Simulation summary

| Crystal | Symmetry | System | Method | Remark | Result |
|---|---|---|---|---|---|
| fct CoPt | - | point defect Cd_{Co}, substitution level 1/16 | r²SCAN | doubtful: it includes the strain energy of another functional's geometry | ΔE_sub 0.28 eV |
| Mn2GaGe | #107 | - | r²SCAN | doubtful | magnetic moment 0.25 Bohr magnetons per atom |